With r2SCAN+rVV10, we obtain for a surface Hf atom (bonded to 6 O, and to S of the adsorbate; 1.6 Å below the adsorbate-free surface's top heavy atom) beside intact adsorbed thiophene on hydroxylated monoclinic HfO2(-111), with 2.3 terminal OH and 2.3 bridging OH per nm² (coverage 0.76 per nm²) a distance from Hf to its nearest bonded O neighbour of 2.03 angstrom, a largest bonded Hf–O distance of 2.22 angstrom and a hafnium–sulfur bond distance to the adsorbate of 2.92 angstrom.